Computed values

GGA-PBEsol run on RbK3Bi8 (P-4m2) finished: volume = 35.2 Å³ per atom